First-principles data

When vacancy-compensated Mg-doped Pca2₁ ZrO2, Mg on 3.12% of cation sites and vacancies on 1.56% of O sites ((001) film at +3% biaxial strain, one quasi-random Zr31MgO63 cell) is calculated with LDA (remark: not checked against measurements), the lattice constant a is 5.359 Å, the lattice constant b is 5.165 Å and the lattice constant c is 4.949 Å.